Calculated properties

barium metaphosphate (BaP$_2$O$_6$) (#19) was studied in r2SCAN, where its rms vibrational amplitude of O in the a direction at 298 K equals 0.105 Å, its rms displacement of O along the b axis at 298 K equals 0.109 Å and its u$_{rms}$,∥c(O, 298 K) equals 0.114 Å. Within r2SCAN+rVV10, the 2D heterostructure PtSTe/PdS$_2$ is found to have a dipole-induced potential step at the interface of -0.088 eV. Within DD-RSH-CAM, interstitial H in BiIrS (P213) (remark: further charges may be stable) is found to have a (+/-) level relative to the valence band maximum of 1.04 eV and a (+/-) level's depth below the conduction band minimum of 0.16 eV. Within r2SCAN, the 193Ir Mössbauer spectrum of Sc3IrGaAl2Ge2 (Amm2) is found to have an Ir quadrupole splitting of -0.73 mm/s, an electric field gradient (EFG) V$_{zz}$ at iridium nuclei of -4.38 ×10²¹ V/m² and an EFG asymmetry parameter η at the Ir site of 0.68. Within r2SCAN, AlRhO2 (P63/mmc) is found to have a Curie transition temperature of 84 K, a spin-wave stiffness of 238 meV Å² and an exchange stiffness parameter of 0.87 pJ/m. CrMn$_3$ (#123) was studied in r2SCAN + SOC, where its μ$_{orb}$ of Cr (spins ∥ c) equals -0.016 μ_B and its m$_{orb}$(Cr) for M ∥ a equals -0.017 μ_B. Within r2SCAN + SOC, Ti$_5$TaFe$_6$ (#65) is found to have a magnetocrystalline anisotropy coefficient of 0.045 MJ/m³ and a magnetic anisotropy energy (MAE) of 0.0040 meV per magnetic atom. Within HSE06, TlPr(SO$_4$)$_2$ (#148) (remark: 4f levels left out) is found to have a calculated E$_g$^SOC of 6.25 eV and a calculated E$_g$^dir (with SOC) of 6.50 eV. Within r2SCAN+U, Ba$_2$Fe$_3$O$_8$ (#2) is found to have an electron DOS effective mass of 7.1 m_e, a conduction band effective density of states N$_c$ at 300 K of 4.7e+20 cm^-3, an energy separation to the next conduction band of the same spin of 0.01 eV, a hole eff. mass of 3.5 m_e, a m*$_{DOS}$,h of 5.5 m_e and a N$_v$ at 300 K of 3.2e+20 cm^-3. Within r2SCAN, BaPtCu$_2$ (#160) is found to have an electric field gradient (EFG) V$_{zz}$ at platinum nuclei of 31.3 ×10²¹ V/m² and an EFG asymmetry parameter η at the Pt site of 0.00. Interstitial Cu in ZrF4 (P21/c) (in the growth that favours it most) was studied in r2SCAN with HSE06 band edges (remark: further charges may be stable), where its defect formation energy at mid-gap equals 0.55 eV. The 197Au nuclear gamma resonance (NGR) spectrum of Rb$_2$CuAuF$_6$ (#139) was studied in r2SCAN, where its Au quadrupole splitting equals 1.12 mm/s, its electric field gradient (EFG) V$_{zz}$ at gold nuclei equals 10.4 ×10²¹ V/m² and its EFG asymmetry parameter η at the Au site equals 0.31. Within r2SCAN shifted to the HSE06 gap, LaRhIrO$_6$ (#163) is found to have an absorption coefficient at 589 nm from direct transitions of 18 per μm. Within r2SCAN, an Yb$_3$Si$_5$/diamond(110) Schottky contact is found to have an interfacial energy of 3.41 J m-2. The 197Au nuclear gamma resonance (NGR) spectrum of Au$_3$InGa$_7$ (#167) was studied in r2SCAN, where its Au quadrupole splitting equals 1.60 mm/s, its electric field gradient (EFG) V$_{zz}$ at gold nuclei equals 14.1 ×10²¹ V/m² and its EFG asymmetry parameter η at the Au site equals 0.69. Within r2SCAN + SOC, ScFe$_6$Si$_6$ (#191) is found to have a μ$_{orb}$ of Fe (spins ∥ c) of 0.043 μ_B and a m$_{orb}$(Fe) for M ∥ a of 0.044 μ_B.